Computed values

cubic CsY(SO₃)₂ in No. 205 | r²SCAN (remark: without LO-TO splitting) | highest phonon wavenumber at q = 0 (without LO–TO splitting) 1036 cm⁻¹
orthorhombic KLa₂CuTeS₃ in No. 63, element: Cu | PBEsol, harmonic | PBEsol frequency of the lowest zone-center optical mode (imaginary given as negative) 31 cm⁻¹ | PBEsol wavenumber of the highest mode at q = 0 with no LO-TO correction 327 cm⁻¹ | PBEsol frequency of the softest cell-doubling mode (negative values denote imaginary modes) 21 cm⁻¹ | most negative imaginary-mode wavenumber calculated with the PBEsol functional (0 if none) 0 cm⁻¹ | upper edge of the PBEsol phonon spectrum 335 cm⁻¹ | mean vibrational frequency calculated with the PBEsol functional 143 cm⁻¹
tetragonal YRu₂Si₂ in No. 139 | r²SCAN | volume per atom 16.6 Å³/atom
cubic Nb₆PtCd in No. 200 | PBEsol with the coupling to phonons | linear specific heat coefficient 63.16 mJ/(mol K²)
LaSbTe in P4/nmm | r²SCAN+D4 | volume per atom 31.2 Å³/atom
BaCuSb2 in P4/nmm | r²SCAN+rVV10 | formation enthalpy -0.63 eV atom⁻¹
tetragonal Sm₂Zr₃F₁₆ in No. 89 | r²SCAN | ρ 5.39 g/cm^3 | energy relative to competing phases 93 meV per atom
LiCaFeAs2 in Cmc21 | r²SCANh | energy gap at the r²SCANh level 0.96 eV | E_g,dir − E_g (r2SCANh) 0.02 eV